r2SCAN meta-GGA run on Au₂HgIn₂Sn (R3m) finished: formation energy = -0.18 eV/atom
r2SCAN meta-GGA run on C₃NTi₃V (R3m) finished: formation energy = -1.14 eV/atom
r2SCAN meta-GGA run on C₃Hf₂V₂ (C2/m) finished: formation energy = -0.84 eV/atom
r2SCAN meta-GGA run on Gd2Fe12P7 (Pm) finished: formation energy = -0.54 eV/atom
r2SCAN+rVV10 run on BiFeO (P2/c) finished: formation energy = -0.74 eV/atom
r2SCAN+rVV10 run on O₄SiZn₂ phase II finished: formation energy = -2.28 eV/atom; vs experiment: O4SiZn2 (R-3): formation enthalpy -1636.7 kJ/mol (298 K)
DFT (PBEsol) run on B₄MgTa (P6/mmm) finished: formation energy = -0.49 eV/atom
r2SCAN meta-GGA run on Ga₂NTi₆ (P3̄m1) finished: formation energy = -0.78 eV/atom